DFT results

intermetallic MgPt2In (space group I4/mmm, no. 139) by GGA-PBEsol → single-crystal elastic constant C13 135.6 GPa, single-crystal elastic constant C33 218.8 GPa, single-crystal elastic constant C44 78.39 GPa, Poisson's ratio (Hill) 0.325, v_L (polycrystal) 4.223 km s⁻¹, transverse sound velocity v_t of the polycrystalline aggregate 2.149 km s⁻¹
lithium cobalt tin sulfide (Li2CoSnS4) (space group Pc, no. 7), nickel on the lithium site (NiLi) (site 2 of 2), 1 out of 8 by HSE → calculated largest spacing between adjacent energy levels near the Fermi level 1.806 eV, calculated gap between the highest occupied and lowest unoccupied levels 1.806 eV, total spin magnetic moment of the cell 13 Bohr magnetons, maximum spin magnetic moment on a single atom 2.588 Bohr magnetons; vs measured: undoped Li2CoSnS4 (monoclinic, Pc): band gap 2.42 eV
yttrium indium nitride (Y6In2N) (space group Fm-3m, no. 225), (111) face, slab thickness = 16.6 Å by GGA-PBEsol → surface energy per unit area 1.1 J m⁻²
niobium platinum boride (NbPtB) (space group Cmcm, no. 63), neutral interstitial oxygen (O_i), vs. pure elements, 30 atoms/cell by GGA-PBEsol → ΔE_f 0.8 eV
Al3 As6 Ga1 In4 N2 (space group Cm, no. 8) by PET-OMat-S (machine-learned potential) → transverse sound velocity v_t of the polycrystalline aggregate 2.662 km s⁻¹, elastic-constant Debye temperature T_D 312.6 K
intermetallic CaLaPdAu (space group F-43m, no. 216) by r²SCAN → unit cell dimension a 7.295 Å, ρ_calc 8.254 g cm⁻³, avg. NN distance r_NN 3.159 Å, shortest interatomic contact 3.159 Å
cesium calcium manganese chloride (CsCaMnCl6) (space group C2, no. 5), oxygen on the chlorine site (OCl) (site 1 of 3), 1 out of 18 by PBEsol+SOC → total spin magnetic moment of the cell 11 Bohr magnetons, maximum spin magnetic moment on a single atom 3.667 Bohr magnetons, highest atom-resolved orbital moment m_L in absolute value 0.016 Bohr magnetons
Al6 As7 In2 Sb1 (space group P3m1, no. 156), germanium on the aluminum site (GeAl) (site 1 of 6), 1 out of 18 by r²SCAN → unit cell dimension a 4.119 Å, unit cell dimension c 27.24 Å, mean dopant-site bond length (CN = 4) 2.590 Å, change in average atomic volume 0.304 %
intermetallic Co2Pt, (110) surface slab, ≈7-Å-thick layer, film plane {100} in the underlying cubic frame, outermost Co exchanged for Rh by AM05 → work function Φ 5.1 eV
As2 In5 N3 (space group R-3m, no. 166) by GGA-PBEsol → bulk modulus B_0 109 GPa
intermetallic La2Rh (space group R-3m, no. 166), (11-20) face, slab thickness = 8.5 Å by optPBE-vdW (remark: doubtful: it includes the strain energy of another functional's geometry) → surface energy per unit area 1.0 J m⁻²
Na2CdSiSe4 (space group I-4) by r²SCAN → mean atomic volume 28 Å^3/atom
intermetallic Ba2Ag (space group I4/mmm, no. 139), (110) face, slab thickness = 11.5 Å by HSEsol+SOC → calculated electronic band gap 0.0 eV
Ni2PO5 (space group Fddd), neutral Ni vacancy, 32-atom cell by DFT-LDA → near-Fermi-level density of states (DOS, window half-width ≈ 0.4 eV) 0.432 states/eV per atom, total spin magnetic moment of the cell 0.048 Bohr magnetons, maximum spin magnetic moment on a single atom 1.251 Bohr magnetons
K2OsBr6 (space group C2/m), (001) surface, 11.9 Å film by HSE → surface energy per unit area 0.1 J m⁻²
Cd2HgS2Se (space group Cmc21), (100) surface, 6.3 Å film by vdW-DF3-opt2 (remark: doubtful: it includes the strain energy of another functional's geometry) → surface energy per unit area 0.5 J m⁻²
rubidium sodium chromium chloride (Rb2NaCrCl6) (space group Fm-3m, no. 225), titanium on the chromium site (TiCr), 1 out of 4 by GGA-PBEsol → energy of substitution -1.9 eV
O1 S1 Zn2 (space group I-42d, no. 122) by RS-DDH → calculated largest spacing between adjacent energy levels near the Fermi level 2.821 eV, calculated gap between the highest occupied and lowest unoccupied levels 2.821 eV; vs measured: ZnO0.5S0.5 (alloy): band gap 2.6 eV (films by pulsed laser deposition and ALD)
tantalum tungsten nitride (TaWN) (space group P31m, no. 157), neutral nitrogen vacancy defect (VN) (site 2 of 2), vs. pure elements, 27 atoms/cell by MS-PBEl (remark: doubtful: it includes the strain energy of another functional's geometry) → ΔE_f 1.5 eV
calcium copper aluminum germanide (Ca2Cu4AlGe3) (space group P-4m2, no. 115), neutral aluminum on the copper site (AlCu) (site 3 of 3), vs. pure elements, 30 atoms/cell by GGA-PBEsol → ΔE_f 0.3 eV
titanium molybdenum carbide (TiMoC2) (space group R-3m, no. 166), (10-10) face, slab thickness = 4.4 Å by r²SCAN → avg. NN distance r_NN 1.984 Å, film thickness measured between the outermost atomic centers 3.356 Å, shortest interatomic contact 1.889 Å
Hf2 Se3 Te1 (space group Pm, no. 6), two-dimensional crystal, 2-layer by mBEEF (remark: doubtful) → CBM depth below vacuum 5.1 eV
intermetallic V3Rh2Pt (space group P4/mmm, no. 123) by HSEsol → calculated electronic band gap 0.0 eV
Sb1 Te1 U1 (space group P4/nmm, no. 129), (100) face, slab thickness = 8.5 Å by HSE03 → net magnetization 0.9 μB per atom